DFT results

DFT-r2SCAN run on I1 O6 Si3 [C2/m, no. 12] finished: ρ = 2.56 g/cm³, decomposition energy (negative if stable) = 42 meV per atom, atomisation energy per atom = 5.91 eV/atom
r2SCAN+rVV10 run on chalcopyrite ZnGeAs2 [I-42d, no. 122] finished: formation energy = -0.22 eV/atom [experiment: formation enthalpy = -73.2 kJ/mol, or -0.19 eV/atom]
DFT-r2SCAN run on Al3 B1 Ba2 S8 [Pm, no. 6] finished: average volume per atom = 24.8 A^3/atom
DFT-r2SCAN run on Hf1 Si1 Te1 [P4/nmm, no. 129] finished: bulk resistivity at room temperature = 16.3 uOhm cm
DFT-r2SCAN run on Al2 Mg1 N4 Ti1 [Pmn21, no. 31] finished: hydrostatic piezoelectric charge coefficient = 2.9 pC/N, lowest principal piezoelectric d coefficient (E ∥ polar axis) = -4.8 pC/N, largest shear component of the piezoelectric tensor dij = 12.6 pC/N, max. thickness-shear k² = 10.8 %
DFT-r2SCAN run on H1 Mo1 V2 [I-4m2, no. 119], (103) face finished: γ_surf = 2.41 J/m²
derived from AMSET without the carriers' screening of phonons (r2SCAN's bands fitted to HSE06's, with spin-orbit coupling), and from the phonons' Boltzmann equation (r2SCAN+rVV10) run on Bi1 Na1 Te2 [Fd-3m, no. 227], temperature: 300 finished: dimensionless figure of merit at 600 K, optimized over hole concentration, with the phonon thermal conductivity scaled from 300 K = 0.88
TASK run on AcN [Fm-3m] finished: calculated TASK band gap indirectness (E_dir − Eg) = 0.00 eV
Boltzmann equation in PET-MAD, on a structure that the potential relaxed and DFT didn't run on Be1 Te2 Zn1 [P-4m2, no. 115], temperature: 300 finished: off-diagonal fraction κOD/κL at 300 K (phonon Boltzmann transport, MLFF) = 0.46 %, Γ_4ph/Γ_total of heat-carrying modes (300 K, BTE, ML potential) = 9.2 %, κ-weighted median phonon MFP (MLIP, BTE, 300 K) = 341.2 nm, lattice thermal conductivity κa at 300 K (Boltzmann transport, ML potential) = 22.35 W/(m·K), b-axis lattice thermal conductivity at 300 K (machine-learned interatomic potential, phonon BTE) = 22.35 W/(m·K), κL along c at 300 K (MLIP-BTE) = 16.46 W/(m·K)
r2SCAN+rVV10 run on Ga2S [P63/mmc] finished: shear modulus μ = 34 GPa, tensile modulus = 84 GPa
DFT-r2SCAN run on NaMnSe2 [R-3m] finished: bulk modulus B = 47 GPa
DFT-r2SCAN run on As2 S5 Sn2 [P-3m1, no. 164] finished: average volume per atom = 22.5 A^3/atom